D03 Fe₃Ga
functional: DFT-r2SCAN
energy of formation: -0.06 eV per atom